DFT results

| Formula | Symmetry | Case | Functional | Result | lab value |
|---|---|---|---|---|---|
| Mo7Cr(01-11) | R-3m | - | DFT-r2SCAN | surface energy 3.19 J/m2 | - |
| SiTe | Pnma | - | DFT-HSE06 | calculated least direct gap 0.35 eV; calculated band gap with spin-orbit coupling 0.30 eV | SiTe (amorphous): optical gap 1.24 eV (mobility edge to mobility edge transition, pump-probe reflectivity) |
| C2O3F2 | P212121 | - | r2SCAN+rVV10 | density 2.14 g/cm³; energy above competing phases 172 meV/atom; cohesive energy 5.12 eV/atom | - |
| Ba3Bi4O12 | Im-3m | - | DFT-r2SCAN | formation energy -1.74 eV/atom | - |
| ScCoSi3 | Cmmm | - | DFT-r2SCAN | formation energy -0.57 eV/atom | - |
| BaSi2 | P6/mmm | - | DFT-r2SCAN | formation energy -0.39 eV/atom | BaSi2 (Pnma): formation enthalpy -36.6 kcal/mol (298 K) |
| Bi2TiO5 | Cmc21 | - | DFT-r2SCAN | density 7.30 g/cm³; energy above competing phases 13 meV/atom; cohesive energy 4.98 eV/atom | - |
| LaAsO3 | P21/m | - | DFT-r2SCAN | hole self-trapping energy 0.41 eV | - |
| Mg2Ni3Si(11-23) | R-3m | spin polarization neglected | r2SCAN+rVV10 | surface energy 2.08 J/m2 | - |
| Ti4V3Mn5(111) | Amm2 | - | DFT-r2SCAN | surface energy 2.42 J/m2 | - |
| Sc6Ga2O | Fm-3m | - | DFT-r2SCAN | shear modulus 43 GPa; Young's modulus 111 GPa | - |
| InSbTe4 | C2/m | - | r2SCAN+rVV10 | net magnetic moment 0.00 μB/atom | - |